Computed values

Q: What does r²SCAN+rVV10 give for B₄Br₄Sb (No. 126)?
A: The net spin moment is 0.00 Bohr magnetons per atom.